Compound; Space group; System; Functional; Remark; Result
RhSn₂; I4/mcm; rhenium dopant on a tin site, substitution level 1/16; HSE06; -; energy of substitution 3.41 eV
ZrLa₆O₁₂; R3̄; neutral Oᵢ, supercell of 38 atoms; HSE06; -; near-Fermi-level density of states (DOS, window half-width ≈ 0.4 eV) 0.746 states/eV per atom
α-rubidium azide; I4/mcm; Na_Rb, 1 in every 8 substituted; PBEsol; doubtful: the cell isn't fully relaxed; "theoretical widest band gap in the vicinity of the Fermi level 4.112 eV; theoretical HOMO-LUMO energy gap ΔE_HL 4.112 eV"
Na₂CsH₃(010) slab; Immm; slab thickness = 9.5 Å; BLYP+SOC; -; conduction band minimum below the vacuum level 0.71 eV
clinopyroxene InNaGe₂O₆; -; S_O (2-fold site), 1 in every 24 substituted; r2SCAN; -; energy of substitution 2.93 eV
NiCoMo₂Si₂; R3m; -; PBEsol; -; lowest q = 0 optical phonon frequency ν_opt (minus sign if imaginary) 107.6 cm-1
Bi₂HgSn₂(001) slab; P1̄; slab thickness = 17.2 Å; optB86b-vdW; -; near-Fermi-level density of states (DOS, window half-width ≈ 0.2 eV) 0.481 states/eV per atom
GaMo₂W; P4₂/mmc; -; PET-OMAD-S (machine-learned potential); -; "C44 96.55 GPa; ω_max(Γ) of the simulation cell 274.0 cm-1; isotropic Poisson ratio (VRH) 0.284; longitudinal wave speed c_L in a polycrystal 5.686 km s⁻¹; polycrystalline transverse sound velocity 3.121 km s⁻¹; θ_D from elastic constants 420.8 K"